Crystal  Symmetry  System  Functional  Remark  Result
an O vacancy near the interface of orthorhombic Hf0.5Zr0.5O2(100) on amorphous Al2O3  -  0.1 Å into the amorphous Al2O3 from interface 2, at a site bonded to 2 Al + 1 Hf + 1 Zr  HSE06  one site in one model  total spin magnetization in charge state -1 1 μ_B; nearest Al–Al spacing across the vacancy for q = -1 2.92 Å; Hirshfeld spin population of the most spin-polarized atom, Zr, charge state -1 0.56 μ_B
β-Si₃N₄  P6₃/m  Fe substituting for Si, charge -2, 4 unpaired electrons  PBEsol (partly with r²SCAN force constants) + T-matrix  not checked against measurements; the defect's scattering is probably a little low; a charged defect's resonance can depend on the cell's size; leaves out scattering by the defect's spin or reorientation; this method makes the pure crystal's conductivity far too high; sensitive to a small gap between the defect's levels  ν_res, lowest resonant scattering frequency of phonons, sharp or broad, from phase shifts 3.2 THz
Ga-Zn-O in the amorphous phase (Ga:Zn at. ratio 5:1)  -  O atom (neighbours Ga at 1.84 Å (which has 4 O), Ga at 1.93 Å (5 O), Zn at 1.97 Å (4 O)), defect-free, quenched sample 4  LAK ΔSCF on r²SCAN geometries  not checked against measurements; a learned potential made the glass  O 1s BE shift vs. mean O BE of the defect-free film -0.31 eV
amorphous In-Ga-Zn oxide (In:Ga:Zn = 2:3:1)  -  O atom (bonded to 2 In and 2 Zn; 2.91 Å from the defect) at an O vacancy (charge 0; the missing O was bonded to 3 In; nearest metals In at 1.8 Å, In at 2.0 Å, In at 2.5 Å, Zn at 3.4 Å and Ga at 3.5 Å)  HSE06 on r²SCAN geometries  such values missed their lab check; a learned potential made the glass  oxygen-17 quadrupolar coupling C_Q 2.65 MHz
MgZn₇Se₈  F4̄3m  Ni substituting for Mg, an ordered alloy  HSE06  less sure for a partly filled d or f shell; the host's gap may be too narrow; this method missed its lab check  acceptor level (0/-) above E_v 1.95 eV; acceptor level (0/-) below E_c 0.55 eV
am-Ga₂O₃  -  Ga atom (neighbours O at 1.81, 1.92, 1.97 and 2.05 Å; H at 1.70 Å; nearest metal Ga at 3.01 Å; 1.7 Å from the defect) at an O vacancy holding one H (charge 0; as H on metal; the missing O was bonded to 3 Ga; nearest metals Ga at 1.9 Å, Ga at 2.2 Å, Ga at 2.3 Å, Ga at 3.0 Å and Ga at 3.5 Å)  LAK on r²SCAN geometries  not checked against measurements; a learned potential made the glass; the isotropic part lacks core polarization; this form is never the stable one in HSE06  isotropic hyperfine coupling a_iso of gallium-69 179 MHz; smallest-magnitude ⁶⁹Ga A-tensor principal value 170 MHz; ⁶⁹Ga hyperfine principal value (intermediate in magnitude) 171 MHz; principal value of A(⁶⁹Ga) with the largest magnitude 195 MHz
AlN in non-crystalline form  -  reaction Al-N + CH3OH → Al-OCH3 + H-N of one molecule with one Al-N bond, at one 1.9 Å bond picked for a low transition state, with the attacked Al bonded to 4 N, and the leaving N to 5 Al at angles of 85°, 96°, 104° and 133° to the bond  PBE0-D3(BJ) on r²SCAN+rVV10 geometries  barely checked against measurements; a learned potential made the glass; other bonds change too; probably about 0.2 eV too low, to judge by coupled cluster on molecules; the search is unsure in glasses with a metal; the attacked bond doesn't fully break  energy of the transition state with respect to the separated reactants (free molecule and glass) 2.34 eV
amorphous Ga-Zn oxide (Ga:Zn = 1:2)  -  Ga atom (bonded to 4 O; 2.95 Å from the defect) at an O vacancy (charge +2; the missing O was bonded to 1 Ga and 3 Zn; nearest metals Zn at 2.3 Å, Zn at 2.4 Å, Zn at 2.7 Å, Ga at 3.0 Å and Ga at 3.5 Å)  r2SCAN  not checked against measurements; a learned potential made the glass; without the cell's charged background, about 0.2 eV higher per unit of positive charge; with the core hole its sign may differ  Ga 1s binding energy shift without final-state effects, relative to the Ga average in the defect-free film 1.07 eV; defect-induced initial-state shift in the Ga 1s binding energy of the same atom 0.56 eV
non-crystalline In–Ga–Zn oxide with [In]:[Ga]:[Zn] = 2:1:3  -  H atom (neighbours Zn at 1.59 Å (which has 3 O), In at 2.19 Å (5 O); nearest O at 2.51 and 2.69 Å) at an O vacancy holding two H (charge 0; as two H on metals; the missing O was bonded to 1 Ga and 3 Zn; nearest metals Zn at 1.9 Å, Zn at 2.0 Å, Zn at 2.5 Å, Ga at 3.2 Å and Zn at 3.3 Å)  LAK on r²SCAN geometries  such values missed their lab check, which had only other elements; a learned potential made the glass  quadrupolar coupling C_Q(²H) 0.059 MHz; η_Q 0.30
HCl-modified H-Si(111) (originally one H on each top Si, 0.9 HCl/nm² added)  -  recoil ejection of H from the surface, kick along the outward normal to the H atom, which has 1 H-Si bond to the surface and is outermost, 1.15 nm² cell at 0 K, one trajectory after a recoil of 3.593 eV  r²SCAN molecular dynamics  -  hydrogen height increase Δh at 2.18 fs 0.53 Å; hydrogen height increase Δh at 5.1 fs 1.05 Å; hydrogen height increase Δh at 9.62 fs 1.57 Å; hydrogen height increase Δh at 15.06 fs 2.01 Å
added P atom in a-W₆₄B₂₀N₁₆  -  relaxed from the largest voids, mean over sites  r2SCAN  this method missed its lab check; a learned potential made the glass; other atoms move most in some hops; single hops understate the barrier to diffusion  lowest barrier for a single hop 1.75 eV; solution energy at the transition state of the lowest-barrier hop (bulk P reference) 1.65 eV
Co(EtCp)2 adsorbed on Co/Si-terminated CoSi2(110)  -  -  rev-vdW-DF2  this method missed its lab check on binding energies  Gibbs adsorption energy within the harmonic approximation at 200 °C and 10 Pa -0.20 eV; Gibbs adsorption energy within the harmonic approximation at 300 °C and 10 Pa 0.11 eV; Gibbs adsorption energy within the harmonic approximation at 400 °C and 10 Pa 0.41 eV
nitrided SiO2 on Si(001)  -  regular Si-Si bond with added N (charge 0; spin moment 1 μB; 1.2 Å into the Si from the interface; nearest its centre are N at 0.1 Å, Si at 1.6 Å and Si at 1.6 Å) in a stack  PBEsol on HSE06 geometries  atoms' shifts narrowly missed their lab check; one small model of the interface  defect-induced initial-state Si 2p core-level shift for one atom 4.0 Å from the defect center 0.03 eV; defect-induced initial-state Si 2p core-level shift for one atom 4.1 Å from the defect center -0.25 eV; defect-induced initial-state O 1s core-level shift for one atom 4.4 Å from the defect center -0.06 eV; defect-induced initial-state O 1s core-level shift for one atom 4.5 Å from the defect center -0.08 eV
anatase TiO2 with 1 Bi for Ti and 1 Ta for Ti in 16 formula units  -  lowest arrangement found, stress-free, space group P1, the ideal anatase cell's axes a ≤ b  PBEsol  not checked against measurements; includes local shifts around the defects  mean polar off-centring of titanium along the a axis 0.006 Å; average Ti polar off-centering along b 0.009 Å; mean polar displacement Δ_Ti along c 0.028 Å
amorphous In-Ga-Zn oxide (In:Ga:Zn = 2:1:2)  -  O atom (bonded to 2 In, 1 Ga and 1 Zn; 3.21 Å from the defect) at an O vacancy with one H 2.3 Å away (charge -1; as H on metal; the missing O was bonded to 2 In and 1 Zn; the metals nearest to the vacant site are In at 1.6 Å, In at 1.8 Å, Zn at 2.3 Å, Zn at 2.8 Å and Zn at 3.3 Å)  r2SCAN  such values missed their lab check; a learned potential made the glass; metals trap two of the electrons, and in HSE06 such forms are almost never as stable as charge +1  oxygen-17 quadrupolar coupling C_Q 3.05 MHz; η_Q 0.27
amorphous In-Ga oxide (In:Ga = 2:1)  -  O atom (bonded to 2 In and 1 Ga at 1.85 to 2.08 Å), defect-free, quenched sample 3  LAK on r²SCAN geometries  such values missed their lab check; a learned potential made the glass  oxygen-17 quadrupolar coupling C_Q 4.81 MHz
hydroxylated wurtzite ZnO(0001) with 5.6 bridging OH/nm²  -  reaction OH* + MeOH → OMe* + H2O (surface group's replacement), 1.08 nm² cell  r²SCAN+rVV10  not checked against measurements; a barrierless path may exist; the polar slab has an unscreened field; the product isn't quite the equation's; the saddle may be that of another motion  E_a (relative to the adsorbed state) 0.04 eV; TS energy vs. separated reactants -0.99 eV; energy barrier of the reverse surface reaction, from adsorbed products 0.25 eV; overall energy barrier including desorption (largest rise from any state to a later one) 1.39 eV
unsupported (0001)-oriented slab of 4 cation layers from the P-3m1 hexagonal polymorph of La₂O₃  -  indexed on a 3.9 × 3.9 × 6.1 Å cell, 2×2 cell, with 3 NH3 taken up on each face per 53 Å² cell  r²SCAN+rVV10  not checked against measurements; sensitive to the arrangement of H; the k-mesh can miss a band edge  EA (bulk band edge, mean of both faces) -0.39 eV
pristine (010) facet of Pnma NiSi (smallest lattice constant b)  -  surface Ni atom (bonded to 4 Si, and to F of the adsorbate; 0.1 Å above the adsorbate-free surface's top heavy atom) beside intact adsorbed SF4, coverage 0.89 per nm²  PBEsol ΔSCF on r²SCAN+rVV10 geometries  its lab check passed, but had no case like this; the thin slab distorts; the surface is metastable, as it has a lower form; its calibration, in a metal, may not carry over; at best metastable, as a reacted form is lower  E_B(Ni 2p3/2) (E_F = 0, calibrated to one experimental line) 852.76 eV
(Zn, W):Hf₀.₅Zr₀.₅O₂, antipolar orthorhombic Pbca, Zn/(all cations) = 6.25%, W/(all cations) = 6.25%  -  stress-free, one quasi-random Hf14Zr14Zn2W2O64 cell  PBEsol  not checked against measurements  relative energy with respect to the ferroelectric Pca2_1 phase -6.7 meV per formula unit
amorphous In-Zn oxide (In:Zn = 1:3)  -  O atom (bonded to 1 In and 3 Zn; 2.69 Å from the defect) at interstitial H (charge -1; as H on metal; nearest metals Zn at 1.6 Å, Zn at 1.7 Å, Zn at 2.0 Å, Zn at 2.6 Å and Zn at 3.4 Å)  HSE06 on r²SCAN geometries  such values missed their lab check; a learned potential made the glass; usually not the lowest form at this charge  oxygen-17 quadrupolar coupling C_Q -2.28 MHz
gaseous In(dmp)  -  name: (3-dimethylaminopropyl)indium  binary-encounter-Bethe (BEB) theory on G0W0 levels//ωB97X-D3(BJ)  not checked against measurements  total ionisation cross section σ_ion for 50 eV electrons 21.5 Å²; total ionisation cross section σ_ion for 70 eV electrons 22.5 Å²; total ionisation cross section σ_ion for 100 eV electrons 21.7 Å²; total ionisation cross section σ_ion for 200 eV electrons 17.2 Å²; total ionisation cross section σ_ion for 500 eV electrons 10.2 Å²; total ionisation cross section σ_ion for 1000 eV electrons 6.20 Å²
zinc-blende SiGe  F-43m  vacancy of Ge next to a vacancy of Ge, an ordered alloy, net spin 0 μB at charge 0 and 1 μB at charge -1  r²SCAN + one-dimensional multiphonon theory with HSE06 coupling  the same atoms are lower as another defect; the spin is unsure; may be a broken-symmetry spin state; from an extrapolated curve; other routes probably dominate; such values missed their lab check badly, and real capture can be far faster  σ_p (direct multiphonon, 300 K, q = -1) 4.3e-14 cm²
rs-AlN doped with 6.25 cat.% Mg and compensated by V_N on 2.08% of the N sites  -  stress-free, one quasi-random Al45Mg3N47 cell  r²SCAN+rVV10  -  V/N_cation 16.70 Å³
the reaction RuCp2* → Ru(cyclo[CCHCHCHCH])(Cp)* + H* on Ru(10-15) precovered with 8.9 CO per nm²  -  1.69 nm² cell  r²SCAN+rVV10//rev-vdW-DF2  the same calculation in rev-vdW-DF2 missed its lab check on clean surfaces' barriers; any barrier to entering the layer is left out  energy of the activated complex relative to the reactant in the gas phase -1.28 eV
a free-standing (001) film of 6 cation layers cut from monoclinic (P21/c) ZrO2  -  2×1 cell, bare, doped with 2 Dy for Zr and 1 O vacancy per 54 Å² cell, dopants in the outermost cation layer  r²SCAN+rVV10  not checked against measurements  ΔE_sol per Dy, C-type Dy₂O₃ → m-ZrO₂ -0.078 eV per Dy; change in vacuum-level discontinuity on dopant incorporation (surface near the dopants minus remote surface) -1.12 eV
surface step CpIr(cod)* → CpIr(cyclo[CCH₂CH₂CHCHCH₂CH₂CH])* + H* on the Ir(211) surface  -  cod: 1,5-cyclooctadiene  optB88-vdW//rev-vdW-DF2  the same calculation in rev-vdW-DF2 missed its lab check; an adsorbate's ring lies on the surface, and has nearly left its metal; the barrier may be far too high, as the path may not begin at the reactant's lowest pose  energy barrier for the surface reaction from the adsorbed initial state 1.13 eV
near-interface Ga dangling bond with three As back-bonds at HfO₂/GaAs(110)  -  1.0 Å into the GaAs from interface 1, the upper (110) face of GaAs against HfO2, total charge +1, reaction: Ga-H → bare Ga + H in a nearby bond  r2SCAN  one path at one site in one model; the bonds that change differ from those named; not checked against measurements  transition-state energy relative to the neutral passivated site and a hole at the GaAs valence-band maximum 1.45 eV; final-state energy relative to the neutral passivated site and a hole at the GaAs valence-band maximum 1.20 eV
gas-phase oxidative addition Ru(PhEt) + PH3 → RuH(PhEt)(PH2)  -  PhEt: ethylbenzene  collision theory for hard spheres 5 Å across  not checked against measurements; no saddle was found, and the real rate may be far lower; one step's saddle wasn't found in DFT; needs a change of spin, so may be far slower; may be far slower at low pressure  upper-bound log10 k_inf (triplet pathway, T = 100 °C, k_inf in cm3 molecule-1 s-1) -9.4; upper-bound log10 k_inf (triplet pathway, T = 200 °C, k_inf in cm3 molecule-1 s-1) -9.3; upper-bound log10 k_inf (triplet pathway, T = 300 °C, k_inf in cm3 molecule-1 s-1) -9.3; upper-bound log10 k_inf (triplet pathway, T = 400 °C, k_inf in cm3 molecule-1 s-1) -9.3
a bilayer of GaSe-type Ga2SeTe (Se-Ga-Ga-Te from the bottom) on GaSe-type Ga2SeTe (Te-Ga-Ga-Se from the bottom) in AbbA AccA stacking  -  sites lettered from the bottom, anions in capitals  rev-vdW-DF2  not checked against measurements; sensitive to the choice of valence shells  ΔE w.r.t. AbbA BaaB stacking 74.97 meV per unit cell; interlayer spacing d (between the facing atomic planes) 3.894 Å
alpha-Al₂O₃  -  defect pair of Mg substituting for Al and Cl substituting for O, charge +1, spin 1/2, about C1 symmetry, nucleus: Al with 6 O at 1.82 to 2.03 Å, 1.86 Å from the atom with the most spin  HSE06  this charge is never the stable one; the isotropic part lacks core polarization  smallest-magnitude principal component of A(²⁷Al) -25.6 MHz; intermediate-magnitude principal value of the ²⁷Al hyperfine tensor -28.2 MHz; largest-magnitude principal value of the ²⁷Al hyperfine tensor -28.7 MHz
dissociation of Al(CH₃)₂Cl* into Al(CH₃)₂* and Cl* on the Al-terminated Al₃Ti(110) surface precovered with 17.1 Al atoms/nm²  -  1.4 nm² cell  rev-vdW-DF2  -  breaking Al-Cl bond distance at the TS 4.66 Å; TS imaginary mode frequency with a frozen slab (absolute value) 33 cm⁻¹; q_ads(TS), net Bader charge -0.54 e; zero-point energy correction to the forward activation energy -0.02 eV